First-principles data

According to DFT-r2SCAN, hexagonal Ru₇C (space group No. 194) has a formation energy from the elements of 0.2 eV atom⁻¹.
According to DFT-r2SCAN, Ti4Si (space group R-3m) has a magnetic moment of 0.0 μB/atom.
At the DFT-r2SCAN level, SrTiC (space group Pmmn) shows a magnetic moment of 0.0 μB/atom.
According to r²SCAN+rVV10, triclinic Re₃Se₄Cl (space group No. 2) has a magnetic moment of 0.0 μB/atom.
At the DFT-r2SCAN level, orthorhombic YCu₂Si (space group No. 62) shows a mean atomic volume of 16 Å³ per atom.
At the DFT-r2SCAN level, MnHf2TaN5 (space group C2/m) shows a formation energy from the elements of -1.4 eV atom⁻¹.
According to DFT-PBEsol, the (001) surface of tetragonal LuCoC (space group No. 131) has a surface energy of 2.1 J/m^2.
According to r²SCAN+rVV10, monoclinic CoSiTe₄ (space group No. 4) has a mean atomic volume of 26 Å³ per atom.
At the r²SCAN+U level, orthorhombic BaCo₂O₃ (space group No. 36) shows a shear modulus of 24 GPa and an elastic modulus of 66 GPa.
At the DFT-PBEsol level, tetragonal V₄PtGa₃ (space group No. 115) shows a mass per unit volume of 9.22 g/cm3, an energy above the convex hull of competing phases of 37 meV atom⁻¹ and a N(E_F) of 1.00 per eV per atom.
According to r²SCAN+U+rVV10, KMn3O6 (space group Cmcm) has a mass per unit volume of 3.58 g/cm3 and an energy above the convex hull of competing phases of 25 meV atom⁻¹.
According to DFT-HSE06, tetragonal LiB₅O₂N₄ (space group No. 115) has a theoretical band-gap energy of 6.2 eV.
According to DFT-r2SCAN, hexagonal Ti (titanium) (space group No. 191) (remark: the magnetic order is undecided) has a maximum local magnetic moment of 0.46 μB, a volume magnetization μ_0M of 0.05 T, a magnitude of the spin polarization at the Fermi level of 9 % and a magnetic energy difference ΔE = E_other − E_FM (lowest-energy other order) of -1.3 meV per magnetic atom.
At the r²SCAN+rVV10 level, Sc2SbTe3 (space group P-3m1) shows a mean atomic volume of 30 Å³ per atom.
According to DFT-r2SCAN, Mn2Ga6P (space group R-3m) has a magnetic moment of 0.0 μB/atom.
According to DFT-r2SCAN, tetragonal zirconium trialuminide has a shear modulus of 91 GPa and an elastic modulus of 214 GPa. When it is measured, the Young's modulus is 196 GPa (tetragonal).
According to r²SCAN+rVV10, trigonal Bi₂IrTe₅ (space group No. 164) has a formation energy from the elements of -0.2 eV atom⁻¹.
At the r²SCAN+U+rVV10 level, hexagonal NiFe₅In₆O₁₈ (space group No. 189) shows a bulk elastic modulus of 189 GPa.
According to r²SCAN+rVV10, monoclinic SmBe₂ScS₅ (space group No. 8) has a mean atomic volume of 18 Å³ per atom.
At the DFT-r2SCAN level, the (120) surface of orthorhombic Zr₆O₂N (space group No. 58) shows a surface energy of 1.8 J/m^2.
According to DFT-r2SCAN, tetragonal Ba₂Mn₂Ni₄BeSiAs₄ (space group No. 139) has a mass per unit volume of 6.31 g/cm3, an energy above the convex hull of competing phases of 20 meV atom⁻¹, a cohesive energy E_c of 4.26 eV atom⁻¹ and a N(E_F) of 0.37 per eV per atom.
According to DFT-r2SCAN, the (001) surface of tetragonal WGe₂ (tungsten digermanide) (space group No. 139) has a vacuum work function of 4.6 eV.
At the DFT-r2SCAN level, the (110) surface of tetragonal BeH(BH₄) (space group No. 82) shows an E_vac − E_VBM of 7.9 eV.
According to DFT-r2SCAN, the (101) surface of monoclinic Zn₂ScNbN₄ (space group No. 6) has a surface energy of 1.2 J/m^2.